Computed values

ordered Ga0.25Al0.75Sb0.25As0.75 (space group No. 156); HSE06; calculated direct band gap 0.713 eV
RuNiCoGa (space group F-43m); PBEsol; magnetization M 0.5 μB per atom
La2Pd4Al3Si (space group No. 115), (100) biaxial strain, ε = +2.4%; PET-MAD-S 1.6 (machine-learned potential); volume 20 Å3/atom
Ru3Ag2Ni7 (space group No. 156); SevenNet-0 (machine-learned potential); wavenumber of the lowest-lying optical phonon at the Brillouin zone centre (negative if imaginary) 24.57 cm^-1
TiWAl10 (space group No. 149), +1.5% biaxial strain in (0001), no Poisson relaxation; SCAN+rVV10; density of states within about 0.4 eV of the Fermi energy 0.357 states/eV per atom; spin polarisation near the Fermi level -29.30 %
tungstic oxide (space group No. 60), under uniaxial strain of +2.4% in the [001] direction; PBEsol (remark: doubtful); directionally averaged hole effective mass (harmonic mean) 1.748 m0
ScTi2As (space group No. 63), lattice fixed to that of ScZr2As; r2SCAN+SOC; density of states within about 0.2 eV of the Fermi energy 1.230 states/eV per atom
NiLiAs (space group No. 216); PBEsol (remark: without LO-TO splitting); highest optical phonon frequency at Γ 400 cm^-1
Nb2Cu (space group No. 194); r2SCAN; mass per unit volume 8.647 g cm⁻³; average nearest-neighbor distance 2.642 Å; a-axis length 4.504 Å; unit-cell edge length c 5.451 Å; avg. 1NN shell distance (Nb site) 2.965 Å
Ni3Ir2Si5 (space group No. 12); PBEsol; ΔHf -0.4 eV/atom
MoRuIrO6 (space group No. 164), P-3m1 chemical order, 33% hetero-pairs; PBEsol (remark: not the ground state); calculated E_gap 0.0 eV
ordered Mg0.5Zn0.5CN2 (space group No. 166); HSE06 (remark: doubtful); directionally averaged hole effective mass (harmonic mean) 1.277 m0
C6H5N3OSe (space group P21), at 6 GPa; HSE06+BSE; ground-state direct-exciton binding energy 1.365 eV; lowest dipole-allowed exciton energy 2.297 eV
Pb4Hg2Se5Te (space group P-3m1); PBEsol; elastic modulus C33 78.20 GPa; elastic modulus C44 20.94 GPa; Voigt-Reuss-Hill Poisson ratio ν_VRH 0.353; polycrystalline longitudinal elastic wave velocity vl 3.028 km s⁻¹; polycrystalline transverse sound velocity 1.445 km s⁻¹; θD from elastic constants 161.0 K
Co3Pd5 (space group No. 123); LDA; magnetization M 0.9 μB per atom
Ga2Al4As5P (space group No. 156); GW (G₀W₀@HSE06); calculated direct band gap 2.298 eV; median optical excitation energy 5.593 eV
Sn5C3Si2 (space group No. 44); PET-MAD-S 1.6 (machine-learned potential); volume 21 Å3/atom
Fe5Pt4Ni (space group No. 123), +1.5% strain along the [001] axis, no transverse cell relaxation; r2SCAN; magnetization M 1.8 μB per atom
CrPd2Ag (space group No. 123); PBEsol (remark: doubtful: the k-mesh, or the interpolation on it, may be too coarse); MAE per atom (> 0 for easy axis) 0.001 meV per atom; E_MCA/V (easy axis positive) 0.009 MJ/m³
FeMn3Ni3 (space group No. 160), under uniaxial strain of -1.6% in the [0001] direction; MEAM (force field); strain energy 1.930 meV per atom; uniaxial stress (+ tensile, − compressive) -3.297 GPa
CBr3F3Ge (space group C2/m), at 3 GPa; r2SCAN+D3(BJ) (remark: doubtful); directionally averaged hole effective mass (harmonic mean) 1.551 m0
RbCuCrTe2 (space group No. 119); HSE06; largest on-site spin moment 3.836 Bohr magnetons
Pb3SSe2 (space group No. 164), (0001) biaxial strain, ε = +0.75%; PBEsol (remark: without LO-TO splitting); highest optical phonon frequency at Γ 198 cm^-1
LaIrFeB2 (space group I-4m2); PBEsol; density of states within about 0.2 eV of the Fermi energy 0.460 states/eV per atom